Computed values

According to DFT-LDA, monoclinic Zr2SnS6 in C2/m has a volume of 21.2 Å3/atom.
According to DFT (PBEsol), orthorhombic InVO4 in Cmcm (-0.75% isotropic strain within the (100) plane) has a lowest q = 0 optical phonon frequency ν_opt (minus sign if imaginary) of 100.9 cm⁻¹, an average high-frequency dielectric constant of 4.183 and an orientationally averaged refractive index in the long-wavelength limit of 2.045.
At the r2SCAN meta-GGA level, cubic NbMnRuIr in F-43m (-0.5% isotropic strain within the (111) plane) shows a lowest q = 0 optical phonon frequency ν_opt (minus sign if imaginary) of 180.0 cm⁻¹.
At the MACE-MPA-0 (machine-learned potential) level, cubic MgGa3O in Pm-3m shows a lowest q = 0 optical phonon frequency ν_opt (minus sign if imaginary) of -46.97 cm⁻¹.
At the HSE06 hybrid DFT level, Rh3As2 in P-3m1 shows a volume of 15.3 Å3/atom.
According to PET-OMat-S (machine-learned potential), MnCrAl in P4/nmm has a Voigt–Reuss–Hill shear modulus of 110.6 GPa, a Young's modulus (Voigt–Reuss–Hill average) of 273.5 GPa, a single-crystal elastic constant C11 of 307.7 GPa, a single-crystal elastic constant C12 of 102.9 GPa, a single-crystal elastic constant C13 of 118.6 GPa and a single-crystal elastic constant C33 of 261.5 GPa.
According to DFT-LDA, orthorhombic Al6As5Sb in C222 (external pressure of 2 GPa) has a calculated band-gap energy of 1.08 eV.
At the r2SCAN+D3(BJ) level, orthorhombic AuC4N3 in Ima2 (remark: doubtful: it relaxed to a cell whose proportions differ from the given one's by over 8%) shows a lowest q = 0 optical phonon frequency ν_opt (minus sign if imaginary) of -117.8 cm⁻¹.
At the DFT (PBEsol) level, monoclinic Ag2Sc2S3Se in C2 (+2% biaxial strain in (001), no Poisson relaxation) shows a static ε_r of 10.1.
According to HSE06 hybrid DFT, triclinic Cd6S2Te3Se in P1 has a volume of 30.7 Å3/atom.
According to MACE-MPA-0 (machine-learned potential), trigonal Sn2HgZn3Te6 in P3m1 has a volume of 35.7 Å3/atom.
At the HSE06 hybrid DFT level, Pt2RhCu5 in I4/mmm shows a density of states within about 0.2 eV of the Fermi energy of 0.543 states/eV per atom.
At the TPSSh level, InBN2 in P-4m2 shows a calculated minimum direct band gap of 1.472 eV.
According to WC, tetragonal ZrTi2N3 in P4/mmm has a density of states within about 0.4 eV of the Fermi energy of 0.401 states/eV per atom.
According to BEEF-vdW, alpha′-Ag3In (uniaxially strained by -0.5% along [111]) (remark: doubtful: the k-mesh, or the interpolation on it, may be too coarse) has an energy relative to the unstrained structure of 0.007 meV per atom and a uniaxial stress (+ tensile, − compressive) of -0.122 GPa.
At the DFT-LDA level, tetragonal Ca2MgNAs in P4/mmm shows a Voigt–Reuss–Hill shear modulus of 65.51 GPa, a Young's modulus (Voigt–Reuss–Hill average) of 154.0 GPa, a single-crystal elastic constant C11 of 177.3 GPa, a single-crystal elastic constant C12 of 18.63 GPa, a single-crystal elastic constant C13 of 36.59 GPa and a single-crystal elastic constant C33 of 174.4 GPa.
At the AM05 level, orthorhombic RhB2 in Pmmn shows an enthalpy of formation of -0.14 eV atom⁻¹.
At the r2SCAN meta-GGA level, orthorhombic Ta2NbV3Mn6 in Cmmm (+3% biaxial strain in (010), no Poisson relaxation) shows an average distance from each atom to its closest neighbor of 2.565 Å, a shortest V–neighbor distance in the first coordination shell of 2.541 Å and a longest V–neighbour distance in the first coordination sphere of 2.592 Å.
According to EV93, Na3TeF in Pm-3m (+3.6% uniaxial strain along [111], other dimensions held) has an average high-frequency dielectric constant of 3.858, an orientationally averaged refractive index in the long-wavelength limit of 1.964 and a signed birefringence (n_ε − n_ω) of 0.024.
At the BLYP level, rhombohedral La2PbSnO6 in R-3 shows an enthalpy of formation of -2.46 eV atom⁻¹.
According to r2SCAN+rVV10, Mg4Au4Al3Ga in P-43m (remark: doubtful: it includes the strain energy of another functional's geometry) has an enthalpy of formation of -0.44 eV atom⁻¹.
At the DFT-LDA level, trigonal Mg2CdZn3Te6 in P3m1 (remark: doubtful: it includes the strain energy of another functional's geometry) shows an enthalpy of formation of -0.35 eV atom⁻¹.
At the PET-OMat-S (machine-learned potential) level, rhombohedral NaRuF6 in R-3 (-1% isotropic strain within the (0001) plane) (remark: doubtful: it relaxed to a cell whose proportions differ from the given one's by over 8%) shows an energy relative to the unstrained structure of 0.021 meV per atom and a mean biaxial stress (tension positive) of -0.035 GPa.
At the OFR2 level, RbCuSe in P63/mmc shows an enthalpy of formation of -0.71 eV atom⁻¹.
At the vdW-DF3-opt1 level, trigonal InGa5P3As3 in P3m1 (remark: doubtful: the gap is so narrow that the bands may be crossed or inverted) shows a calculated band-gap energy of 0.12 eV.
At the r2SCAN+D3(BJ) level, rhombohedral Zn2Mg2SeTe3 in R3m shows an average high-frequency dielectric constant of 6.069, an orientationally averaged refractive index in the long-wavelength limit of 2.463 and a signed birefringence (n_ε − n_ω) of -0.082.
According to PET-OMAD-S (machine-learned potential), HfAg5 in P4/mmm has a volume of 17.4 Å3/atom.
According to r2SCAN meta-GGA, rhombohedral Rb2K2BeAsP in R3m (uniaxially strained by -2% along [11-20]) has a static ε_r of 7.8.
According to DFT (PBEsol), monoclinic Si2SSe3 in C2 has an orientationally averaged effective hole mass (harmonic average) of 0.891 mₑ, a Voigt–Reuss–Hill shear modulus of 16.18 GPa, a Young's modulus (Voigt–Reuss–Hill average) of 39.49 GPa, a polycrystalline Poisson's ratio ν (Hill average) of 0.220 and an isotropic aggregate V_P of 3.507 km s⁻¹.
According to r2SCAN meta-GGA, zinc-blende MgSe (+1.2% isotropic strain within the (111) plane) has a calculated band-gap energy of 3.18 eV. When unstrained MgSe (zinc blende, F-43m) is measured, the band gap is 4.05 eV (300 K).
According to HSE06 hybrid DFT, tetragonal Zr2As in I4/mmm (external pressure of 8 GPa) has a volume of 18.5 Å3/atom.
According to SevenNet-0 (machine-learned potential), hexagonal ZrCuSi in P-6m2 has a single-crystal elastic constant C44 of 52.08 GPa, a largest normal-mode wavenumber at the simulation cell's Brillouin-zone center of 336.1 cm⁻¹, a polycrystalline Poisson's ratio ν (Hill average) of 0.339, an isotropic aggregate V_P of 5.383 km s⁻¹, a polycrystalline shear wave velocity of 2.657 km s⁻¹ and a Θ_D (elastic) of 352.5 K.